Calculated properties

Crystal; Symmetry; Theory; Theoretical smallest valence-to-conduction band gap at the same k-point [eV]
SrBeSi2As4; I-4; B1WC; 0.736